DFT results

Co1 Mn1 (Pm-3m), (110)-oriented surface, 4.0 Å film
functional: GGA-PBEsol
work function φ: 4.8 eV

Hf1 Re2 (P6<sub>3</sub>/mmc), (10-10)-oriented surface, 9.0 Å film
functional: GGA-PBEsol
work function φ: 4.1 eV

Co1 Mn1 P1 (Pnma), (010)-oriented surface, 6.8 Å film
functional: GGA-PBEsol
work function φ: 4.7 eV

η2-AlCu, (100)-oriented surface, 8.9 Å film
functional: GGA-PBE
work function φ: 4.1 eV